Simulation summary

- Al(N(CH3)2)3Br adsorbed on Al/Sc-terminated Al3Sc(111): rev-vdW-DF2 net Bader charge on the adsorbate -1.16 e, work function change on adsorption (one adsorbate per 2.03 nm²) -0.48 eV, highest harmonic wavenumber of the adsorbate 3059 cm-1
- Ir(CH2CHCCH2) adsorbed on Ir(211): rev-vdW-DF2 net Bader charge on the adsorbate -0.25 e, work function change on adsorption (one adsorbate per 1.09 nm²) -0.61 eV, highest harmonic wavenumber of the adsorbate 3083 cm-1
- atomic H adsorbed on Si-terminated tetragonal MoSi2(112) precovered with 7.3 H per nm², 1.24 nm² cell: rev-vdW-DF2 net Bader charge on the adsorbate -0.63 e, work function change on adsorption -0.01 eV, highest harmonic wavenumber of the adsorbate 2047 cm-1
- hexafluoroacetylacetone (enol) adsorbed on bare AlN(10-10), coverage 1.08 per nm², intact: r²SCAN+rVV10 (remark: at best metastable, as a reacted form is lower in r2SCAN+rVV10) net Bader charge on the adsorbate -0.85 e, vacuum level shift on adsorption -0.07 eV
- Mo(CH$_2$CHCH$_2$)(CO)_ads on molybdenum (321): rev-vdW-DF2 net Bader charge on the adsorbate -1.70 e, work function change on adsorption (one adsorbate per 1.11 nm²) -0.33 eV, highest harmonic wavenumber of the adsorbate 3056 cm-1
- BH$_2$ adsorbed on the Rh(111) surface with 1.3 preadsorbed acetylacetonate ligands per nm², 1.57 nm² cell, acac: acetylacetonate: rev-vdW-DF2 (remark: a bond is so stretched that an adsorbate may be little more than its pieces) net Bader charge on the adsorbate 0.12 e, work function change on adsorption 0.00 eV, highest harmonic wavenumber of the adsorbate 2499 cm-1
- Al(CH$_3$)Cl_ads on copper (111): rev-vdW-DF2 net Bader charge on the adsorbate 0.44 e, work function change on adsorption (one adsorbate per 0.9 nm²) -0.09 eV, highest harmonic wavenumber of the adsorbate 3025 cm-1
- acetylacetone (enol) adsorbed on β-Si3N4(0001) with 6.0 OH and 6.0 NH per nm², coverage 0.67 per nm², intact: r²SCAN+rVV10 (remark: the surface is metastable, as it has a lower form) net Bader charge on the adsorbate 0.05 e, vacuum level shift on adsorption -0.84 eV
- cyclic adsorbate cyclo[CH(O)CHCHCHCHCH] on a Ru(10$\bar{1}$1) slab: rev-vdW-DF2 net Bader charge on the adsorbate -0.91 e, work function change on adsorption (one adsorbate per 0.93 nm²) -0.93 eV, highest harmonic wavenumber of the adsorbate 3072 cm-1
- CH$_4$ adsorption complex on hydroxylated rutile SnO$_2$(110) (4.7 terminal OH/nm², 4.7 bridging OH/nm²), coverage 0.78 per nm², intact: r²SCAN+rVV10 net Bader charge on the adsorbate 0.00 e, vacuum level shift on adsorption -0.01 eV
- CH$_2$CHCHC(ads) on TiSi$_2$(021) (C49 structure, Si termination, a < c < b): rev-vdW-DF2 net Bader charge on the adsorbate -2.34 e, work function change on adsorption (one adsorbate per 1.36 nm²) -0.40 eV, highest harmonic wavenumber of the adsorbate 2976 cm-1
- WF$_6$ on clean Pt(111), coverage 0.94 per nm², intact: r²SCAN+rVV10 (remark: the program warned about an electronic state) net Bader charge on the adsorbate -0.11 e, work function change on adsorption -0.04 eV
- BCl$_3$ on 1 ML Cl-capped Si(111) (one Cl atop each top Si), coverage 0.87 per nm², intact: r²SCAN+rVV10 net Bader charge on the adsorbate 0.01 e, vacuum level shift on adsorption 0.00 eV
- EtSH adsorbed on a free monolayer of MoS2, with one top S in 16 missing, coverage 0.72 per nm², intact: r²SCAN+rVV10 net Bader charge on the adsorbate -0.18 e, vacuum level shift on adsorption -0.62 eV
- Ni(acac) adsorbed on Al/Ni-terminated NiAl(110) precovered with 6.4 O per nm², 0.94 nm² cell, acac: acetylacetonate: rev-vdW-DF2 (remark: the surface itself rearranges; the search may have missed a lower arrangement of the layer) net Bader charge on the adsorbate -0.94 e, work function change on adsorption -1.39 eV, highest harmonic wavenumber of the adsorbate 3108 cm-1
- SiMe4 adsorbed on dried amorphous SiO2, with strained, exposed Si and 1.4 free OH per nm², coverage 0.69 per nm², intact: r²SCAN+rVV10 (remark: one small patch, and a learned potential made the glass; the surface is metastable, as it has a lower form) net Bader charge on the adsorbate 0.01 e, vacuum level shift on adsorption -0.01 eV
- Ti(OiPr)4 adsorbed on TiN(111), with a full layer of O in the places of the next N, coverage 0.68 per nm², intact: r²SCAN+rVV10 (remark: an idealized termination; a bond of the surface opens) net Bader charge on the adsorbate 0.16 e, work function change on adsorption -2.43 eV
- WF6 adsorbed on a free monolayer of WS2, coverage 0.72 per nm², intact: r²SCAN+rVV10 net Bader charge on the adsorbate -0.04 e, vacuum level shift on adsorption 0.00 eV
- W(NtBu)2(NMe2)2 adsorbed on hydroxylated α-Al2O3(0001), with 15.3 bridging OH per nm², coverage 0.73 per nm², intact: r²SCAN+rVV10 net Bader charge on the adsorbate 0.00 e, vacuum level shift on adsorption -0.09 eV
- SiN(CH$_3$)$_2$/NiSi$_2$(111) (Si-terminated): rev-vdW-DF2 net Bader charge on the adsorbate -0.24 e, work function change on adsorption (one adsorbate per 1.15 nm²) -0.71 eV, highest harmonic wavenumber of the adsorbate 3019 cm-1
- SiH4 adsorbed on Ni/Si-terminated NiSi(111) precovered with 0.6 iPr-dad per nm², 1.54 nm² cell, iPr-dad: 1,4-diisopropyl-1,4-diazabutadiene: rev-vdW-DF2 net Bader charge on the adsorbate -0.04 e, work function change on adsorption 0.02 eV, highest harmonic wavenumber of the adsorbate 2175 cm-1
- EtOH adsorbed on amorphous Si2N2O with 1.7 NH2, 3.4 OH and 3.4 NH per nm², coverage 0.85 per nm², intact: r²SCAN+rVV10 (remark: one small patch, and a learned potential made the glass; the surface is metastable, as it has a lower form) net Bader charge on the adsorbate 0.03 e, vacuum level shift on adsorption -0.21 eV
- Ta((CH3)3CNH)(NH2) adsorbed on N-terminated ε-TaN(10-11): rev-vdW-DF2 net Bader charge on the adsorbate -0.13 e, work function change on adsorption (one adsorbate per 1.12 nm²) -1.25 eV, highest harmonic wavenumber of the adsorbate 3420 cm-1
- NH$_3$(ads) on bare monoclinic-phase ZrO$_2$(001), coverage 0.93 per nm², intact: r²SCAN+rVV10 (remark: the surface is metastable, as it has a lower form) net Bader charge on the adsorbate 0.07 e, vacuum level shift on adsorption -0.70 eV
- CF$_3$ adsorbed on the amorphous HfO$_2$ surface carrying 6.7 OH per square nanometre, coverage 0.84 per nm², intact: r²SCAN+rVV10 (remark: one small patch, and a learned potential made the glass) net Bader charge on the adsorbate 0.49 e, vacuum level shift on adsorption 0.21 eV, magnitude of the adsorbate's Hirshfeld spin moment 0.00 μB
- Co(tmeda)Cl2 adsorbed on Co/Si-terminated CoSi(100) precovered with 14.1 Si per nm², 1.56 nm² cell, tmeda: tetramethylethylenediamine: rev-vdW-DF2 (remark: the surface itself rearranges; an adsorbed state may be short-lived) net Bader charge on the adsorbate -0.75 e, work function change on adsorption -1.07 eV, highest harmonic wavenumber of the adsorbate 3059 cm-1
- W(CO)6 adsorbed on bare Ta(110), coverage 0.81 per nm², intact: r²SCAN+rVV10 (remark: at best metastable, as a reacted form is lower in r2SCAN+rVV10) net Bader charge on the adsorbate -4.81 e, work function change on adsorption 0.05 eV
- O$_2$ adsorbed on the clean α-MoO$_3$(010) surface, coverage 0.77 per nm², intact: r²SCAN+rVV10 net Bader charge on the adsorbate 0.00 e, vacuum level shift on adsorption -0.05 eV, magnitude of the adsorbate's Hirshfeld spin moment 1.97 μB
- CH$_3$CH$_2$CH$_2$CH_ads on tungsten (110): rev-vdW-DF2 net Bader charge on the adsorbate -0.82 e, work function change on adsorption (one adsorbate per 1.14 nm²) -0.68 eV, highest harmonic wavenumber of the adsorbate 3016 cm-1
- TiCl4 adsorbed on fluorinated rutile GeO2(110), with 5.6 terminal F and 5.6 bridging F per nm², coverage 0.93 per nm², intact: r²SCAN+rVV10 net Bader charge on the adsorbate 0.04 e, vacuum level shift on adsorption 0.08 eV